Crystal & Method & Remark & Speed of sound (longitudinal) [km s⁻¹] & Transverse elastic wave velocity [km s⁻¹] \\
\hline
amorphous AlSiBOxNy (Al:Si:B = 49:33:18, O:N = 61:39) & r2SCAN+rVV10 & a learned potential made the glass & 8.37 & 4.66 \\
amorphous B66K18Si16 oxide & r2SCAN+rVV10 & a learned potential made the glass & 3.99 & 2.34 \\
amorphous Si0.51Ba0.31Ge0.11B0.07O1.655 & r2SCAN+rVV10 & a learned potential made the glass & 4.38 & 2.41 \\
amorphous Si0.62B0.26Li0.12O1.69 & r2SCAN+rVV10 & a learned potential made the glass & 5.43 & 3.28 \\
amorphous SiBOxNy (Si:B = 95:5, O:N = 41:59) & r2SCAN+rVV10 & a learned potential made the glass & 8.96 & 5.21 \\
amorphous SiBOxNy (Si:B = 55:45, O:N = 63:37) & r2SCAN+rVV10 & a learned potential made the glass & 7.09 & 3.98 \\
amorphous BSiAlOxNy (B:Si:Al = 64:19:17, O:N = 95:5) & r2SCAN+rVV10 & a learned potential made the glass & 4.92 & 2.78 \\
amorphous B45Si32Zr23 oxynitride with 20% N & r2SCAN+rVV10 & a learned potential made the glass & 5.64 & 3.07 \\
amorphous Zn0.4B0.24Ge0.18Si0.18O1.48 & r2SCAN+rVV10 & a learned potential made the glass & 5.16 & 2.72 \\
amorphous BSiOxNy (B:Si = 50:50, O:N = 92:8) & r2SCAN+rVV10 & a learned potential made the glass & 5.10 & 2.98 \\
amorphous Si63B19P10La8 oxide & r2SCAN+rVV10 & a learned potential made the glass & 4.77 & 2.84 \\
amorphous Si78Al14B8 oxynitride with 14% N & r2SCAN+rVV10 & a learned potential made the glass & 6.48 & 3.83 \\
amorphous SiMgBOxNy (Si:Mg:B = 68:22:10, O:N = 75:25) & r2SCAN+rVV10 & a learned potential made the glass & 6.95 & 3.98 \\
amorphous Nb0.76Ta0.13W0.11O2.555 & r2SCAN+rVV10 & a learned potential made the glass; the cells have voids & 4.00 & 2.27 \\
amorphous AlBSiOxNy (Al:B:Si = 55:26:19, O:N = 95:5) & r2SCAN+rVV10 & a learned potential made the glass & 6.69 & 3.79 \\
amorphous Si0.53Zn0.18B0.16Al0.13O1.675 & r2SCAN+rVV10 & a learned potential made the glass & 5.19 & 2.99 \\
amorphous SiCaBOxNy (Si:Ca:B = 86:8:6, O:N = 65:35) & r2SCAN+rVV10 & a learned potential made the glass & 7.24 & 4.22 \\
amorphous SiAlBOxNy (Si:Al:B = 40:38:22, O:N = 83:17) & r2SCAN+rVV10 & a learned potential made the glass & 6.82 & 3.81 \\
amorphous Si0.63Al0.16B0.14Zr0.07O1.85 & r2SCAN+rVV10 & a learned potential made the glass & 5.24 & 3.08 \\
amorphous B56Al18Mg18Si8 oxide & r2SCAN+rVV10 & a learned potential made the glass & 5.87 & 3.32 \\
amorphous Si0.71B0.21Ca0.08O1.815 & r2SCAN+rVV10 & a learned potential made the glass; the cells have voids & 5.16 & 3.10 \\
amorphous Si78B13Al9 oxynitride with 10% N & r2SCAN+rVV10 & a learned potential made the glass & 6.00 & 3.55 \\
amorphous Si58B33Ti9 oxide & r2SCAN+rVV10 & a learned potential made the glass & 4.96 & 2.87 \\
amorphous B60Si40 oxide & r2SCAN+rVV10 & a learned potential made the glass & 4.48 & 2.52 \\